With HSE06 hybrid DFT, we obtain for N-site Sb (Sb_{N}) in wurtzite AlN (charge +1, spin 1/2, about C3v symmetry, nucleus: Sb with 4 Al at 2.39 to 2.55 Å, part of the defect and with the most spin) a quadrupole coupling eQVzz/h of ¹²¹Sb of -848 MHz, a field-gradient asymmetry η of 0.00, a net spin on the atom (in its Voronoi cell) of 0.445 electrons, a net s spin on the atom (in its PAW sphere) of 0.010 electrons, a net p spin on the atom (in its PAW sphere) of 0.328 electrons and a net f spin on the atom (in its PAW sphere) of 0.001 electrons.

Calculations on Y-site Sb (Sb_{Y}) in cubic Y2O3 in Ia-3, #206 (charge -3, spin 1/2, on the Y site with 6 O at a mean 2.28 Å, about C2 symmetry, nucleus: Sb with 2 O at 2.15 to 2.16 Å, part of the defect and with the most spin) with HSE06 hybrid DFT (remark: this charge is never the stable one; the sign means little, as η is near 1) yield a quadrupole coupling eQVzz/h of ¹²¹Sb of 843 MHz and a field-gradient asymmetry η of 0.93.